Q: What does r²SCAN give for the PtAg$_{3}$Zn$_{4}$(110) surface (P4/mmm) (6.1-Å-thick slab) (remark: doubtful)?
A: The density of states within about 0.2 eV of the Fermi energy is 0.415 states/eV per atom.